{"compound": "In2Ca3As4", "space_group": "C2/c, #15", "method": "hybrid DFT (HSE06)", "calculated band gap [eV]": 1.31}
{"compound": "PtIn6Ga2O8", "space_group": "Fm-3m", "method": "DFT (r2SCAN)", "slope of Eg versus pressure [meV/GPa]": 22.9, "calculated V(dE_g/dV) [eV]": -3.30, "calculated slope of the minimum direct gap vs. ln(V/V0) [eV]": -3.16, "bulk modulus [GPa]": 144}
{"compound": "Cu2MgBa", "space_group": "R-3m, #166", "method": "DFT (r2SCAN)", "Ba 5d partial density of states at the Fermi level per eV per Ba atom": 0.92, "Cu 3d partial density of states at the Fermi level per eV per Cu atom": 0.065}
{"compound": "GdLi3I2Br4", "space_group": "C2, #5", "method": "r2SCAN+rVV10", "300 K effective density of valence-band states NV [cm⁻³]": 2.9e+19, "energy separation to the next valence band of the same spin [eV]": 0.33, "energy distance to the opposite-spin VBM [eV]": 0.04}
{"compound": "Ni4Pt7", "space_group": "P-1", "method": "DFT (r2SCAN)", "calculated band gap [eV]": 0.00}
{"compound": "SrCm2O4", "space_group": "Cmcm, #63", "method": "hybrid DFT (HSE06)", "calculated band gap [eV]": 3.69}
{"compound": "Ca3Au5", "space_group": "P-62m", "method": "DFT (r2SCAN)", "remark": "metallic, and in good metals electrons carry most of the heat", "Pugh's ratio B/G": 2.56, "longitudinal sound velocity [km s⁻¹]": 3.20, "transverse elastic wave velocity vt [km s⁻¹]": 1.62, "mean sound speed [km s⁻¹]": 1.82, "Debye temp. [K]": 191, "minimum phonon thermal conductivity [W m⁻¹ K⁻¹]": 0.45}
{"compound": "Cr2ZnF12", "space_group": "P-1, #2", "method": "r2SCAN+U+rVV10", "hole mass 9° off [101] [m_e]": 8.2, "hole mass 16° off [110] [m_e]": 23}